Calculated properties

Compound, Space group, Theory, Volume V from ML-potential-only geometry optimization [A^3/atom], Energy of formation from structural optimisation using only a machine-learning force field [eV atom⁻¹], "E_hull (ML potential only, no DFT relaxation) [meV/atom]"
Be2B11C2, "Cm, monoclinic", "a learned potential, which relaxed it where DFT didn't", 7.54, 0.018, 185
RbTlC4O4, "C2/m, monoclinic", "a learned potential, which relaxed it where DFT didn't", 16.58, -0.831, 340
CaAcNiN, "Cmcm, orthorhombic", "the learned potential PET-OMATPES, at its own relaxed structure and not DFT's", 20.93, -0.670, 50
RhS, "P6_3/mmc, hexagonal", "the learned potential PET-MAD, at its own relaxed structure and not DFT's", 14.69, -0.383, 190
Ba2CuBi3, "I4mm, tetragonal", "a learned potential, which relaxed it where DFT didn't", 32.81, -0.681, 85
Pt2Al, "Fm-3m, cubic", "a learned potential, which relaxed it where DFT didn't", 15.70, -0.743, 125
TlZr3BTe3, "P6_3/m, hexagonal", "a learned potential, which relaxed it where DFT didn't", 24.18, -0.828, 111
Ca2Ti2CP2, "I4/mmm, tetragonal", "a learned potential, which relaxed it where DFT didn't", 17.79, -0.976, 175
CuI, "C2/m, monoclinic", "a learned potential, which relaxed it where DFT didn't", 26.69, -0.285, 34
Ca4Sb2N, "I4/mmm, tetragonal", "a learned potential, which relaxed it where DFT didn't", 25.79, -1.096, 68
PdBe2Al, "Fm-3m, cubic", "a learned potential, which relaxed it where DFT didn't", 11.11, -0.300, 217
LuNiCd5, Cmcm, "a learned potential, which relaxed it where DFT didn't", 19.66, -0.203, -2
Ca2OsH7, Fmm2, "a learned potential, which relaxed it where DFT didn't", 10.06, -0.369, 208
SnIrSe, "P2_13, cubic", "the learned potential PET-MAD, at its own relaxed structure and not DFT's", 20.44, -0.297, 181
Tl2LaTe2, "R-3m, rhombohedral", "a learned potential, which relaxed it where DFT didn't", 35.49, -0.810, 203
SrAu2Si2, "I4/mmm, tetragonal", "a learned potential, which relaxed it where DFT didn't", 19.99, -0.360, 95
Lu4TaAgHg2, "I4/mmm, tetragonal", "a learned potential, which relaxed it where DFT didn't", 22.64, -0.189, 221
TaNbSn, Cmcm, "a learned potential, which relaxed it where DFT didn't", 18.77, -0.177, 28
CaY5Cu4, "P4/mmm, tetragonal", "a learned potential, which relaxed it where DFT didn't", 23.80, -0.143, 50
LuMg6Ga2, "P4/mmm, tetragonal", "a learned potential, which relaxed it where DFT didn't", 21.54, -0.136, 73
MgZnMo3N5, "R3m, rhombohedral", "a learned potential, which relaxed it where DFT didn't", 9.98, -0.568, 42
ScTaS4, P2/c, "a learned potential, which relaxed it where DFT didn't", 20.93, -1.502, 27
Sc2Zr2S5, "P-3m1, trigonal", "a learned potential, which relaxed it where DFT didn't", 18.92, -1.871, 185
Mg5Ni2Ge, "I4/mcm, tetragonal", "a learned potential, which relaxed it where DFT didn't", 17.75, -0.159, 77